{"compound": "gaseous [GaBr3]2", "method": "PBE0-D3(BJ)", "d_min(Ga-Br), central atom to ligand [angstrom]": 2.260, "longest Ga-Br bond length, centre to ligand [angstrom]": 2.466, "IAO atomic charge at the Ga centre [e]": 0.52, "net Bader charge on the Ga center [e]": 1.43, "interatomic distance between the two central atoms [angstrom]": 3.389}
{"compound": "gaseous GaBr3(NHMe2)⁻", "system": "doublet, anion of: tribromo(dimethylamine)gallium", "method": "ωB97X-D3(BJ)", "shortest Ga–Br bond length (central atom to ligand) [angstrom]": 2.449, "longest Ga–Br distance from the central atom to a ligand [angstrom]": 2.624, "Ga-N internuclear distance [angstrom]": 2.168, "smallest bromine–gallium–bromine angle [deg]": 104, "widest angle at gallium between two Ga–Br bonds [deg]": 146, "minimum Br-Ga-N angle [deg]": 82}
{"compound": "gaseous GaBr3⁺", "system": "doublet, cation of: gallium tribromide", "method": "ωB97X-D3(BJ)", "shortest Ga–Br bond length (central atom to ligand) [angstrom]": 2.179, "longest Ga–Br distance from the central atom to a ligand [angstrom]": 2.303, "smallest bromine–gallium–bromine angle [deg]": 80, "widest angle at gallium between two Ga–Br bonds [deg]": 140}
{"compound": "gaseous GaBr3(py)⁺", "system": "doublet, cation of: tribromo(pyridine)gallium", "method": "ωB97X-D3(BJ)", "shortest Ga–Br bond length (central atom to ligand) [angstrom]": 2.230, "longest Ga–Br distance from the central atom to a ligand [angstrom]": 2.369, "Ga-N internuclear distance [angstrom]": 1.963, "smallest bromine–gallium–bromine angle [deg]": 75, "widest angle at gallium between two Ga–Br bonds [deg]": 123, "minimum Br-Ga-N angle [deg]": 108}
{"compound": "gaseous GaBr3(OMe2)⁻", "system": "doublet, in loosely held pieces, anion of: tribromo(dimethyl ether)gallium", "method": "ωB97X-D3(BJ)", "shortest gallium–bromine distance [angstrom]": 2.400, "Ga-O internuclear distance [angstrom]": 5.141}